DFT results

Gd-Nb co-doped m-ZrO2 (P21/c), 3.12 cat% Gd and 3.12 cat% Nb, σ = 0, single SQS configuration, Zr30GdNbO64 / r2SCAN+rVV10 / effective coordination number of O: 3.4 / mean bond length of O: 2.142 Å
SiH3Br adsorbed on Si-terminated C49-TiSi2(021) (axes a < c < b) / rev-vdW-DF2 (remark: some starts fell apart, so it may be short-lived) / zero-point energy change on adsorption: 0.01 eV / net Bader charge on the adsorbate: -0.14 e / work function change on adsorption (one adsorbate per 1.36 nm²): 0.00 eV / highest harmonic wavenumber of the adsorbate: 2175 cm-1
gas-phase ion-pair formation e⁻ + SiF4(py) → SiF4⁻ + pyridine⁺ + e⁻, py: pyridine / B2GP-PLYP-D3(BJ)//ωB97X-D3(BJ) (remark: not checked against measurements) / thermochemical threshold energy at 0 K: 9.91 eV
H-passivated GaP(001) 2×2 surface, reaction InCH3(g) → InCH3* (adsorption of a growth species), one H on each dimer, 1.18 nm² cell / HSE06-D3(BJ)//r2SCAN+rVV10 (remark: not checked against measurements) / adsorption energy (negative if bound): -0.93 eV
β-Si3N4(0001) with 6.0 NH2 and 6.0 NH per nm², C atom (in C7H9Ru; bonded to H, 2 C and Ru; one of 4 alike) of the adsorbed product of the step N-H* + Ru(EtCp)2 → N-Ru(EtCp)* + EtCpH, coverage 0.67 per nm² / r2SCAN on r2SCAN+rVV10 geometries (remark: the product may have lower forms) / Bader charge of C (ground state): -0.15 e / Bader charge of C (with the core hole, counting its charge): -1.22 e / adsorbate's gain of Bader electrons with the core hole (which overstates the charge transfer): 0.30 / range of the initial-state C 1s shifts over the like atoms (highest less lowest): 0.22 eV
cyclo[C(CH2CH3)(Si)CHCHCHCH] ring on the Ru/Si termination of CsCl-type RuSi(110) / optB88-vdW//rev-vdW-DF2 (remark: the same calculation in rev-vdW-DF2 missed its lab check) / formation energy (against CH4(g), SiH4(g) and H2(g)): 6.08 eV
In substituting for one Cu atom at a depth of 1.0 Å in Al-terminated θ-CuAl2(001), In does not stay on-site when relaxed / rev-vdW-DF2 (remark: this method missed its lab check on pure metals) / substitution energy (In taken from gaseous InH3 minus 3/2 H2, Cu returned to solid Cu): -1.36 eV / segregation energy (from the like site 3.5 Å deep, negative if this site is favored): -1.15 eV
monoclinic HfO2, interstitial B / r2SCAN / Bader charge of the B atom (defect charge +3): 2.40 e / Bader charge of the B atom (defect charge +1): 1.12 e / Bader charge of the B atom (defect charge -1): 0.04 e
amorphous InGaZnO4 with a low mass density of 4.75 g cm⁻³, In atom (bonded to 5 O at 2.01 to 2.34 Å), melt-quench model no. 6, without defects / HSE06 on r2SCAN geometries (remark: such values missed their lab check, which had only other elements; a learned potential made the glass) / quadrupole coupling C_Q of ¹¹⁵In: -234 MHz
Hf0.5Zr0.5O2 (polar orthorhombic Pca2₁) doped with Gd on 6.25% of the cation sublattice and charge-balanced by vacancies on 1.56% of O sites, in-plane lattice fixed to the polar phase's (111) plane at +2% biaxial strain, most stable orientation of this phase, one Hf15Zr15Gd2O63 special quasirandom structure / r2SCAN+rVV10 (remark: not checked against measurements; 4f levels left out) / theoretical band gap (counting any defect levels): 3.82 eV
ionizing electron–CoCl2(C2H4) collision in the gas phase that yields the CoCl2 cation, a neutral C2H4 fragment and 2 free electrons / ωB97M-V//ωB97X-D3(BJ) (remark: not checked against measurements) / thermochemical threshold energy at 0 K: 11.35 eV
clean TiN(100) with adsorbed SiHCl3, associative (non-dissociative) adsorption at 0.86 nm⁻² / vdW-DF2 (remark: the same calculation in r2SCAN+rVV10 missed its lab check; at best metastable, as a reacted form is lower in r2SCAN+rVV10) / adsorption energy (negative if bound): -1.33 eV
SrTiO3 (perovskite, 8 f.u. cell, 6 Ca in place of Sr), single stress-free SQS, space group P42mc, pseudocubic axes a ≤ b ≤ c, single-domain response at 0 K and constant strain / r2SCAN+rVV10 with PBEsol's Born charges and ε∞ (remark: this method missed its lab check; the perovskite cell's tilts and polarity may come from its cation order; the cell is polar, so this may be a frozen ferroelectric's response; omits the quantum motion that keeps real SrTiO3 non-polar) / permittivity between fields of ±1 MV/cm (along b): 138 / polarization induced by 1 MV/cm (along b): 12.13 μC/cm² / energy density stored at 1 MV/cm (along b): 5.56 J/cm³
the reaction Al(CH3CH(CH2)CH3)2F* → Al(CH3CH(CH2)CH3)2* + F* on Al/Ni-terminated NiAl(110) / rev-vdW-DF2 (remark: this method puts whole depositions too far uphill) / reaction energy (each species adsorbed separately): 0.63 eV
clean RuAl(110) surface, surface Ru atom (bonded to H, 6 Al and 4 Ru, and to Si of the adsorbate; 0.1 Å above the adsorbate-free surface's top heavy atom) beside reacted SiHCl3 (split into Cl2Si (on Ru), H (on Ru) and Cl (on Al and Ru)), surface concentration Γ = 1.00 nm⁻² / r2SCAN on r2SCAN+rVV10 geometries (remark: other products may be lower) / Bader charge of Ru (ground state): -1.83 e / Bader charge of Ru (with the core hole, counting its charge): -1.69 e
w-Ga0.75Sc0.25N:Gd with Gd at 4.17% of cation sites, unstressed, one Ga34Sc12Gd2N48 SQS, +P to −P along the lowest unconstrained path located, 48 f.u. switched / r2SCAN+rVV10 (remark: not checked against measurements) / switching barrier: 87.4 meV per formula unit